DFT results

* NiSi2 (Fm-3m), Zr substituting for Ni, 1 in 8: HSE06 hybrid DFT DOS near E<sub>F</sub> (about ±0.4 eV) 0.298 states/eV per atom
* CoAuCu4Sn6 (P-3m1), (10-10) surface, 3.5 Å film: GGA-PBEsol surface energy per unit area 0.9 J/m^2
* monoclinic In<sub>6</sub>P<sub>5</sub>As (No. 5): GGA-PBEsol electron effective mass m* 0.03 m₀
* monoclinic ZrMn<sub>3</sub>In<sub>6</sub> (No. 6): r2SCAN meta-GGA V/N 21 A^3/atom
* tetragonal CsRbNbCl<sub>4</sub>Br<sub>2</sub> (No. 119): vdW-DF-cx polycrystalline transverse sound velocity 1.663 km/s, Θ<sub>D</sub> (elastic) 179.5 K
* tetragonal ZrAuGa<sub>2</sub> (No. 123), neutral vacant gold site, periodic cell with 32 atoms: MS0 DOS near E<sub>F</sub> (about ±0.4 eV) 0.404 states/eV per atom
* tetragonal Ti<sub>3</sub>CrPt<sub>12</sub> (No. 123), zirconium atom occupying a titanium lattice site (site 2 of 2), 1-in-6 replacement: GGA-PBEsol DOS near E<sub>F</sub> (about ±0.4 eV) 0.620 states/eV per atom, spin polarization near the Fermi level 37.60 %, net spin magnetisation per cell 6.553 Bohr magnetons, largest single-site spin moment (m<sub>max</sub>) 3.130 Bohr magnetons
* Ta5Ti3C8 (C2/m), neutral C vacancy (site 2 of 3), 32-atom cell, from the pure elements: r2SCAN meta-GGA formation energy 0.9 eV